First-principles data

compound, symmetry, case, theory, remark, result
non-crystalline Al2O3, -, "reaction Al-O + H2O → Al-OH + H-O of one molecule with one Al-O bond, one bond chosen as representative, 1.79 Å long, coordination 4 O at the attacked Al and 3 Al at the leaving O, angles to the bond at that O 125° and 134°", PBE0-D3(BJ) on r²SCAN+rVV10 geometries, a learned potential made the glass, "calculated gap of the cell at Γ (before the molecule comes) 6.29 eV; calculated gap of the cell at Γ (with the molecule beside it, before it reacts) 6.33 eV"
a free-standing (-111) film of 4 cation layers cut from monoclinic (P21/c) Hf0.5Zr0.5O2, -, "Hf and Zr in alternate planes, bare", HSE06 on r²SCAN+rVV10 geometries, not checked against measurements, surface energy (mean of both faces) 1.1 J/m2; energy relative to the bulk monoclinic (P21/c) phase 370.6 meV per cation; magnitude of the difference between its faces' vacuum levels 0.01 eV
t-phase (P42/nmc) HfO2 with Si dopants on 3.12% of cation sites and non-charge-compensating vacancies on 3.12% of O sites, -, "fully relaxed Hf31SiO62 supercell, one special quasi-random structure", r²SCAN, not checked against measurements; the tetragonal cell has distorted in this method, shortest edge of the pseudocubic cell 5.050 Å; middle edge of the pseudocubic cell 5.065 Å; longest edge of the pseudocubic cell 5.195 Å
non-polar orthorhombic (Pbcn) Hf0.75Zr0.25O2 with uncompensated vacancies on 3.12% of the O sites, -, "stress-free, one quasi-random Hf24Zr8O62 cell", PBEsol, not checked against measurements, shortest edge of the pseudocubic cell 4.956 Å; middle edge of the pseudocubic cell 5.165 Å; longest edge of the pseudocubic cell 5.637 Å
bare Ru(0001) slab, -, "AlCl3 adsorbed on a full inhibitor layer of (dimethylamino)trimethylsilane (bound by SiMe3(NMe2) → SiC5H14N* + ½ H2; 1.9 per nm²), surface cell area 1.57 nm², p = 10 Pa", transition-state theory on optB88-vdW//r²SCAN+rVV10, "not checked against measurements; the inhibitors move aside, over an unknown barrier; with estimated vibrations", "log10 of the equilibrium fractional coverage by the intact molecule, ignoring reactions (250 °C) 0.0"
polar orthorhombic ZrO2, -, Ti incorporated on the Zr sublattice, HSE06, -, "distance from the Ti atom to its nearest neighbour, O (charge +2) 1.86 Å; displacement of the Ti atom from the lattice site (charge +2) 0.38 Å; distance from the Ti atom to its nearest neighbour, O (charge 0) 1.82 Å; displacement of the Ti atom from the lattice site (charge 0) 0.15 Å; distance from the Ti atom to its nearest neighbour, O (charge -1) 2.02 Å; displacement of the Ti atom from the lattice site (charge -1) 0.09 Å"
the gas-phase reaction GaBr3(py) → GaBr3 + pyridine, -, py: pyridine, a collision-limit estimate on r²SCAN-D4//PBE0-D3(BJ), not checked against measurements, log10 of an upper bound on the high-pressure rate constant in s⁻¹ (200 °C) 2.9; log10 of an upper bound on the high-pressure rate constant in s⁻¹ (300 °C) 5.5; log10 of an upper bound on the high-pressure rate constant in s⁻¹ (400 °C) 7.3
initial intermediate in aqueous-phase In–O bond breaking by HF2⁻ in the InF2(H2O)–OIn(OH)2(H2O) cluster model of In2O3, -, "3 further explicit waters, etchant at 1 mol/L, a path on which the metal first binds the new group; at this point: with the bond whole and a new group other than water on the metal", ωB97M-V/SMD//B3LYP-D4, -, In-O Wiberg bond order (bond to the leaving group) 0.35; intrinsic atomic orbital charge on the central In 1.62 e; intrinsic atomic orbital charge on the leaving O -0.91 e
α-cristobalite SiO2(101) slab with single (Q3) silanols at a coverage of 4.9 nm⁻², -, "C atom (in C9H21HfO3; bonded to 3 H and C; one of 6 alike) of the adsorbed product of the step O-H* + Hf(OiPr)4 → O-Hf(OiPr)3* + iPrOH, surface concentration Γ = 0.61 nm⁻²", r²SCAN ΔSCF on r²SCAN+rVV10 geometries, not checked against measurements; the product may have lower forms, core-level C 1s binding-energy shift (relative to C bonded to 3 H and C in gaseous Hf(OiPr)4) 0.07 eV; initial-state part of the C 1s shift (relative to C bonded to 3 H and C in gaseous Hf(OiPr)4) 0.54 eV; final-state (screening) part of the C 1s shift (relative to C bonded to 3 H and C in gaseous Hf(OiPr)4) -0.47 eV
"P42/nmc-phase Hf0.5Zr0.5O2 whose cation sites are 18.8% Sm and whose O sites are 4.69% vacant, the vacancies compensating the dopant", -, "fully relaxed Hf13Zr13Sm6O61 supercell, one special quasi-random structure", LDA, "the same calculation in r2SCAN+rVV10 missed its lab check; the tetragonal cell is distorted, and is tetragonal only on average; nearer to cubic than to tetragonal", mean static permittivity (at fixed strain) 26.7; lowest principal static permittivity (at fixed strain) 25.1; middle principal static permittivity (at fixed strain) 27.2; highest principal static permittivity (at fixed strain) 27.9
bulk ZnCl2, Pna21, etch reaction ZnCl2(s) + HCOOH(g) → ZnCl(HCOO)(g) + HCl(g), ωB97M-V//r²SCAN+rVV10, only r2SCAN+rVV10 has a lab check's verdict, overall reaction energy per atom removed 2.03 eV
"HfCl4(ads) on β-Si3N4(0001), surface termination 6.0 NH2/nm² + 6.0 NH/nm²", -, molecularly adsorbed at 0.67 per nm², r²SCAN+rVV10, -, deformation energy of the surface 0.48 eV; deformation energy of the adsorbate 0.61 eV; interaction energy of the deformed adsorbate and surface -2.44 eV; nonlocal dispersion term of the adsorption energy -0.41 eV; zero-point energy change on adsorption 0.02 eV; highest harmonic wavenumber of the adsorbate 361 cm-1